First-principles data

Q: What does rev-vdW-DF2 give for the rubidium silver antimonide Rb$_2$AgSb (space group #63)?
A: The energy of formation is -0.40 eV/atom.

Q: What does PET-OMat-S (machine-learned potential) give for the lead mercury selenide Pb$_3$HgSe$_4$ (space group #123)?
A: The energy of formation is -0.42 eV/atom.